Simulation summary

With DFT-PBEsol, we obtain for Ge5C [P3m1] a DOS within ~0.2 eV of EF of 0.099 states/eV per atom.

Calculations on Ag2Cu3Al2 [C2/m] with PET-MAD-S 1.6 (machine-learned potential) yield a lowest Γ-point phonon frequency excluding acoustic modes (imaginary reported as negative) of 86.77 1/cm.